First-principles data

low-density a-InGaZnO4 model with ρ = 5.24 g·cm⁻³, O atom (bonded to 1 Ga and 2 Zn; to 2 Ga and 1 Zn without the defect; 3.58 Å from the defect) at an O vacancy holding one H (charge -1; as H on metal; the missing O was bonded to 2 Ga and 1 Zn; nearest metals Ga at 1.7 Å, Ga at 1.8 Å, Zn at 3.1 Å, Zn at 3.3 Å and In at 3.4 Å)
functional: LAK on r²SCAN geometries
remark: such values missed their lab check; a learned potential made the glass; metals trap two of the electrons, and in HSE06 such forms are almost never as stable as charge +1
C_Q(¹⁷O): 4.65 MHz